DFT results

- YNi2B2C (yttrium nickel borocarbide) [I4/mmm, No. 139], ε_biax = -2% in the (001) plane: vdW-DF-cx cell volume per atom 10.4 A^3/atom
- Sc3YAl2N6 [Cm, No. 8]: PET-OMAD-S (machine-learned potential) heat of formation -1.61 eV per atom